DFT results

Task: estimate the GAM result for Cu2GeTe3 (Imm2) (remark: doubtful: it includes the strain energy of another functional's geometry).
Answer: energy relative to the Cc structure -2.55 meV/atom